DFT results

Task: estimate the HSE06 ΔSCF result for a Si atom (bonded to 4 O at 1.59 to 1.84 Å; 0.0 Å from the defect's centre; 3.3 Å into the amorphous SiO2 from the interface) at a Si dangling bond (backed by three O) (charge +1; 3.2 Å into the amorphous SiO2 from the interface) in a stack of SiO2-covered Si(110) (model #2) (remark: atoms' shifts narrowly missed their lab check; one small model of the interface; the frozen core made Si's shifts 12% too large in test molecules).
Answer: Si 2p core-level shift relative to the same atom in the defect-free structure 2.29 eV